Simulation summary

Formula  Space group  System  Method  Remark  Result
perovskite CaSnO3  -  (100) facet, 11.4 Å film  HISS+SOC  -  calculated smallest direct gap 4.095 eV
Pt2Si  P31m  -  GGA-PBEsol  -  density of states within about 0.4 eV of the Fermi level 0.194 states/eV per atom
HfTi3O8  Immm  N substituting for O (site 2 of 3), 1 in 32  r²SCAN  -  lattice constant a 6.061 Å; lattice constant b 6.548 Å; lattice constant c 6.663 Å; mean distance from the doped site to its 3 nearest neighbours 2.059 Å; change in volume per atom 0.736 %
LaRhPd2Al4  R-3m  -  GGA-PBEsol  -  density of states within about 0.4 eV of the Fermi level 0.486 states/eV per atom
KGaSe2  C2/c  -  PET-OMat-S+D3(BJ) (machine-learned potential)  -  shear modulus (Hill average) 8.94 GPa; Young's modulus (Hill average) 23.36 GPa; Poisson's ratio (Hill average) 0.307; longitudinal speed of sound in a polycrystal 2.887 km/s; transverse speed of sound in a polycrystal 1.524 km/s; elastic Debye temperature 165.5 K
Y3Sc2InN6  Cm  Ti_Y (site 2 of 3), 1 in 6  r²SCAN  -  substitution energy 0.75 eV
As2Te3  -  sheet  GGA-PBEsol  -  ionization energy 4.84 eV
Rb2HgGeSe4  -  (001)-cut slab, about 14 Å thick (on the ordered crystal's own axes)  N12  -  calculated band gap 0.00 eV
AuSnSb  R3  -  r²SCAN  -  volume 25.5 Å³ per atom
UPt  Cmcm  (001) facet, 4.0 Å film  PBEsol+SOC  -  magnetic moment 0.86 μB per atom
TiAgF6  P-1  neutral F vacancy (site 1 of 3), 32-atom cell  GGA-PBEsol  -  net spin moment of the cell 3 μB; largest spin moment on one atom 0.535 μB
NaLiMn2Cl6  R3  -  HSE06  doubtful  hole mass (harmonic mean over directions) 2.954 m_e
MgLaCu2Si2  C2/m  Au_Cu, 1 in 8  r²SCAN  -  density of states within about 0.4 eV of the Fermi level 0.340 states/eV per atom
HfTa2NbC4  R3m  (11-20) surface, 7.9 Å film  GGA-PBEsol  -  calculated band gap 0.00 eV
V3Cr5  Im-3m  Vac_V^0, 32-atom cell, Cr-rich  GGA-PBEsol  -  formation energy 3.95 eV
Ga3BP4  P-4m2  -  HSE06  -  calculated widest gap near the Fermi level 1.433 eV; calculated gap between filled and empty levels 1.433 eV